DFT results

With ωB97M-V//r²SCAN+rVV10, we obtain for the reaction C4H11O3Si* + H* → C4H10 + H2O3Si* at a full inhibitor layer of butyltrihydroxysilane (bound by Si(nBu)(OH)3 + OH* → SiC4H11O3* + H2O; 3.6 per nm²) on amorphous Al₂O₃ film surface with an areal OH density of 7.2/nm² (1.11 nm² supercell) (remark: r2SCAN+rVV10 missed its lab check on layers' densities and losses; one patch of a glass that a learned potential made; the slab has a lower form) an E_rxn, adsorbed final state of -0.44 eV, a ΔE_rxn to the separated products of 0.00 eV and an E_des of the gaseous product of 0.44 eV.
With optB88-vdW//r²SCAN+rVV10, we obtain for the reaction [C6H17N2Si]* + TiCl4 → Cl* + [C6H17N2Si]TiCl3* at a full inhibitor layer of bis(dimethylamino)dimethylsilane (bound by SiMe2(NMe2)2 → SiC6H17N2* + ½ H2; 1.9 per nm²) on bare Ru(0001) surface (1.57 nm² supercell) (remark: not checked against measurements) a reaction energy before product desorption, relative to the separated reactants of -0.69 eV.
With rev-vdW-DF2, we obtain for the reaction COH* → OH* + C* on Sc/Si-terminated ScSi(010) (axes c < a < b) (remark: not checked against measurements; the program warned about an electronic state) a surface reaction energy ΔE, each adsorbate in its own cell of -1.70 eV.
Calculations on the reaction [C2H3O2]* + MoCl5 → Cl* + [C2H3O2]MoCl4* at a full inhibitor layer of acetic acid (bound by AcOH + OH* → C2H3O2* + H2O; 5.7 per nm²) on OH-terminated wz-CoO(0001), 5.7 bridge-bonded OH per nm², a model for cobalt's native oxide (1.40 nm² supercell) with optB88-vdW//r²SCAN+rVV10 (remark: not checked against measurements; its electronic state is in doubt; other bonds change too; this method nearly closes the oxide's gap) yield a reaction energy before product desorption, relative to the separated reactants of -0.68 eV.
With r²SCAN+rVV10//rev-vdW-DF2, we obtain for Al(C₂H₅)I₂(ads) → AlI₂(ads) + C₂H₅(ads) on mixed-terminated (Al/Sc) Al₃Sc(111) (remark: this method puts whole depositions too far uphill) a surface reaction energy ΔE, each adsorbate in its own cell of 0.42 eV.
With rev-vdW-DF2, we obtain for AlH₃(ads) → AlH₂(ads) + H(ads) on the W(110) surface (remark: this method puts whole depositions too far uphill) a surface reaction energy ΔE, each adsorbate in its own cell of -0.17 eV.
With rev-vdW-DF2, we obtain for breakdown of SiH₃SiH₂ already adsorbed on nickel (111) into SiH₃* and SiH₂* (remark: not checked against measurements) a surface reaction energy ΔE, each adsorbate in its own cell of -1.28 eV.
With HSE06-D3(BJ)//r²SCAN+rVV10, we obtain for the etch step ClF3(g) → ClF (near the surface, with no covalent bond to it) + 2 F (together on the site's own Si), with the surface's Si-Si (the named bond) parted (the first reaction of ClF3 near the Si-Si back bond of (*Si)3SiF) on Si(111) whose top-layer Si atoms each carry one F (1.15 nm² surface cell) (remark: not checked against measurements; its electronic state is in doubt) an energy of the product relative to the separated reactants of -3.80 eV.
Calculations on breakdown of Mo(C₆H₆)(CO)₂ already adsorbed on molybdenum (110) into Mo(C₆H₆)(CO)* and CO* with optB88-vdW//rev-vdW-DF2 (remark: this method puts whole depositions too far uphill; close to its periodic image, so may depend on the cell's size) yield a surface reaction energy ΔE, each adsorbate in its own cell of 0.05 eV.
With optB88-vdW//rev-vdW-DF2, we obtain for the reaction hfac* → CHC(CF3)O* + CF3CO* on Rh(111) (hfac: hexafluoroacetylacetonate) (remark: not checked against measurements) a surface reaction energy ΔE, each adsorbate in its own cell of 0.06 eV.
With rev-vdW-DF2 on r²SCAN+rVV10 geometries, we obtain for the reaction Si-O + NH3 → Si-NH2 + H-O of one molecule with one Si-O bond in organosilicate glass (SiCOH) with CH3/Si = 2/3 (Si₂₇C₁₈O₄₅H₅₄ model) (at one 1.63 Å bond in a bridge with Si–O–Si angle 138°, chosen for an energetically low product, nearest neighbours 3 O and 1 C for the attacked Si and 2 Si for the leaving O) (remark: the same calculation in r2SCAN+rVV10 missed its lab check on reaction energies; the glass is a bond-switching model) an energy of the product minus that of the free molecule plus the empty glass of 0.00 eV.
Calculations on the reaction CH3OH* → CH3* + OH* on Ni-terminated δ-Ni2Si(100) (axes b < a < c) with r²SCAN+rVV10//rev-vdW-DF2 (remark: not checked against measurements) yield a surface reaction energy ΔE, each adsorbate in its own cell of -0.89 eV.